{"formula": "ScPdNiGa(110) surface", "sg": "F-43m", "case": "t_film = 10.9 Å", "xc": "r2SCAN meta-GGA", "nearest-neighbor distance averaged over all atoms [Å]": 2.589, "film thickness t from the outermost nuclear positions [Å]": 8.970, "minimum interatomic distance [Å]": 2.493}
{"formula": "CoSn4", "sg": "I41/acd", "xc": "HSE06 hybrid DFT", "DOS near EF (about ±0.4 eV) [states/eV per atom]": 0.306}
{"formula": "LiO", "sg": "Pnma", "case": "(001) surface, 15.4 Å film", "xc": "r2SCAN meta-GGA", "E_vac − E_CBM [eV]": 2.06}
{"formula": "Ag9Cu", "sg": "C2/m", "xc": "PET-OMAD-S (machine-learned potential)", "V/N [Å^3/atom]": 16.1}
{"formula": "ordered Hf0.25Zr0.25Ti0.5S2", "case": "2D sheet", "xc": "GGA-PBEsol", "ionisation energy [eV]": 6.00}
{"formula": "BaCu2Se2", "sg": "P-3m1", "xc": "HSE06 hybrid DFT", "unit-cell edge length a [Å]": 4.273, "c [Å]": 7.316, "ρ [g/cm3]": 6.062, "nearest-neighbor distance averaged over all atoms [Å]": 2.660, "minimum interatomic distance [Å]": 2.522}
{"formula": "InGaO2", "sg": "R-3m", "case": "(10-10) surface, 5.2 Å film", "xc": "GGA-PBEsol", "electron work function [eV]": 5.61}
{"formula": "La4PtNi3", "sg": "Pmm2", "xc": "r2SCAN meta-GGA", "V/N [Å^3/atom]": 23.4}
{"formula": "Bi3Se4", "sg": "R-3m", "case": "titanium-on-bismuth substitution (site 1 of 2), 1-in-12 replacement", "xc": "optB88-vdW", "remark": "doubtful: it includes the strain energy of another functional's geometry", "substitutional energy [eV]": -0.75}
{"formula": "Zr2PtGe2(001) surface", "sg": "C2/m", "case": "t_film = 17.4 Å", "xc": "GGA-PBEsol", "electron work function [eV]": 3.79}
{"formula": "Ba2Cd(110) surface", "sg": "I4/mmm", "case": "t_film = 14.8 Å", "xc": "GGA-PBEsol", "DOS near EF (about ±0.2 eV) [states/eV per atom]": 1.142}
{"formula": "ScZrSnC", "sg": "P-6m2", "case": "P substituting for C, 1 in 8", "xc": "r2SCAN+D3(BJ)", "substitutional energy [eV]": -0.50}